Compound, Symmetry, Case, Method, Remark, Result
tetragonal Cs2MoF5, P4/mmm, "biaxial ε∥ = -1.5%, (001) plane", r2SCAN+D3(BJ)-ATM, not the ground state, net magnetic moment μ 0.38 μB per atom
In3Al2NAs4, Imm2, -, SevenNet-l3i5 (machine-learned potential), -, bulk elastic modulus 57 GPa
monoclinic VPtGe, P21/m, "biaxial ε∥ = +1.5%, (100) plane", DFT-PBEsol, -, density of states within about 0.2 eV of the Fermi energy 0.545 states/eV per atom; strain-induced change in total energy 5.372 meV/atom; average of the two in-plane principal stresses (tension taken as positive) 3.822 GPa
trigonal HfWS2Te2, P3m1, -, r2SCAN+rVV10, -, cell volume per atom 23.7 Å3/atom
tetragonal B3N2As, I-4m2, "ε = -3.6% along [001], all other strain components zero", GLLB-SC, -, calculated band gap Eg 1.59 eV
tetragonal CuPd2, I4/mmm, -, DFT-PBEsol, -, density of states within about 0.2 eV of the Fermi energy 1.257 states/eV per atom; average Fermi velocity 3.054 10⁵ m/s; isotropic shear modulus μ (Hill approximation) 60.46 GPa; Young's modulus (Voigt–Reuss–Hill average) 164.1 GPa; elastic modulus C11 291.6 GPa; elastic modulus C12 118.1 GPa
rhombohedral Sn2Si3C4Ge, R3m, pressurized to 1.5 GPa, PET-OMAD-S (machine-learned potential), without LO-TO splitting, top zone-centre optical mode 820 1/cm
KSnClI2, P21/m, -, rVV10, without LO-TO splitting, top zone-centre optical mode 254 1/cm